With DFT (r2SCAN), we obtain for tetragonal Nb₃MoRu₂ (space group P4/mmm, no. 123) (uniaxial [001] strain of -0.75%) a lattice parameter a of 3.195 Å, a unit-cell parameter c of 9.434 Å, a calculated density of 9.945 g/cc, an average nearest-neighbor distance of 2.729 Å, a distance from molybdenum to the closest atom in its first coordination shell of 2.735 Å and a d_max from Mo to its first coordination shell of 2.735 Å.

With hybrid DFT (HSE06), we obtain for rhombohedral CsBiSSe (space group R3m, no. 160) (-0.8% (0001) biaxial strain) a lattice parameter a of 4.224 Å, a unit-cell parameter c of 24.80 Å, a calculated density of 5.886 g/cc, an average nearest-neighbor distance of 3.037 Å, a distance from cesium to the closest atom in its first coordination shell of 3.464 Å and a d_max from Cs to its first coordination shell of 3.598 Å.

With DFT (r2SCAN), we obtain for Ag (space group Fm-3m) (-0.75% biaxial strain in the (111) plane) (remark: doubtful: the k-mesh, or the interpolation on it, may be too coarse) a lattice parameter a of 4.093 Å, a calculated density of 10.45 g/cc, a d_max from Ag to its first coordination shell of 2.908 Å and a (111) out-of-plane strain of 0.652 %. In the lab, unstrained Ag (Fm-3m) shows a density of 10.5 g/cm³ (pure). In the lab, unstrained Ag (fcc, Fm-3m) shows a = 4.09 Å.

Calculations on Ga2B5N6P (space group R3m) with DFT (r2SCAN) yield a lattice parameter a of 2.851 Å, a unit-cell parameter c of 49.36 Å, a calculated density of 4.423 g/cc, an average nearest-neighbor distance of 1.634 Å, a distance from boron to the closest atom in its first coordination shell of 1.506 Å and a d_max from B to its first coordination shell of 1.727 Å.